DFT results

A Ga atom (bonded to 4 O; 2.96 Å from the defect) at an O vacancy holding one H (charge -1; as H on metal; the missing O was bonded to 1 Ga and 2 Zn; nearest metals Ga at 1.8 Å, Zn at 2.0 Å, Zn at 2.7 Å, Ga at 3.0 Å and Ga at 3.3 Å) in a-InGaZnO4 (cooling rate 3 K/ps) was studied in DFT-r2SCAN (remark: such values missed their lab check; a learned potential made the glass; metals trap two of the electrons, and in HSE06 such forms are almost never as stable as charge +1; includes a lasting rearrangement of the glass), where its quadrupole coupling C_Q of ⁷¹Ga equals 14.6 MHz and its field-gradient asymmetry η equals 0.76.
HNMe2 adsorbed on α-cristobalite SiO2(101) with 4.9 F per nm² (adsorbed without dissociation, 0.61/nm²) was studied in RPBE-D3//r2SCAN+rVV10 (remark: not checked against measurements), where its adsorption energy (negative if bound) equals -0.53 eV.
(111) cleavage with H occupying interstitial sites on the fracture plane in silicon (Si) (No. 227) (H coverage 3.9 atoms nm⁻² or 1 per 2 primitive 1×1 cells, no net cell charge, cleavage through a 2.36 Å interlayer gap) was studied in DFT-r2SCAN, where its rigid separation energy (rigidly separated, far apart) equals 1.776 J/m².
Within RPBE//rev-vdW-DF2, Ir(EtCp)(cod) adsorbed on Ir(111) precovered with 1.2 (EtCp) per nm² (1.61 nm² cell, cod: 1,5-cyclooctadiene) (remark: the same calculation in rev-vdW-DF2 missed its lab check on clean surfaces) is found to have an adsorption energy (negative if bound) of 0.84 eV.